formula, system, functional, remark, net s spin on the atom (in its PAW sphere) [electrons]
melt-quenched amorphous InGaZnO4 (quench rate 270 K/ps), "H atom (neighbours Zn at 1.65 Å (which has 3 O), Ga at 1.70 Å (4 O); nearest O at 2.43 and 2.44 Å) at an O vacancy holding one H (charge 0; as H on metal; the missing O was bonded to 1 In, 1 Ga and 1 Zn; nearest metals Zn at 1.4 Å, Ga at 2.0 Å, In at 3.0 Å, In at 3.2 Å and Ga at 3.3 Å)", r²SCAN, a learned potential made the glass; it may ionize in a larger cell; this form is never the stable one in HSE06, 0.004